A neutral Sb antisite on the Se site (site 1 of 2) in Ge3Sb2Se2Te4 (space group No. 8) (33-atom cell, chemical potentials of the pure elements) was studied in r2SCAN+rVV10, where its formation energy E_f equals 0.6 eV.
A neutral Pd vacancy in Zr3PdZn2 (space group P4/mmm) (24-atom cell, from the pure elements) was studied in MACE-MPA-0 (machine-learned potential), where its formation energy E_f equals 2.4 eV.
A neutral Ge-site vacancy (site 13 of 14) in SnGe14C (space group No. 156) (48-atom cell, chemical potentials of the pure elements) was studied in PET-OMAD-S (machine-learned potential), where its formation energy E_f equals 1.0 eV.
A neutral W antisite on the Te site in ordered WSe1.5Te0.5 (space group No. 187) (48-atom cell, chemical potentials of the pure elements) was studied in HSE06 hybrid DFT (remark: doubtful: it includes the strain energy of another functional's geometry), where its formation energy E_f equals 4.9 eV.
The neutral S self-interstitial in BaCaZnS3 (space group No. 63) (36-atom cell, chemical potentials of the pure elements) was studied in r2SCAN+D3(BJ)-ATM, where its formation energy E_f equals 1.3 eV.
Within PET-OMat-S (machine-learned potential), a neutral Pb interstitial in PbSn4Te5 (space group C2/m) (30-atom cell, from the pure elements) is found to have a formation energy E_f of 1.5 eV.
Neutral O in an interstitial position in Ru3Te8 (space group No. 148) (ruthenium-rich, 33 atoms/cell) was studied in HSE06 hybrid DFT (remark: doubtful: it includes the strain energy of another functional's geometry), where its formation energy E_f equals -0.7 eV.
Within HSE06 hybrid DFT, a neutral I-site vacancy in Ba4Se2IBr (space group No. 10) (32-atom cell, chemical potentials of the pure elements) (remark: doubtful: it includes the strain energy of another functional's geometry) is found to have a formation energy E_f of 3.3 eV.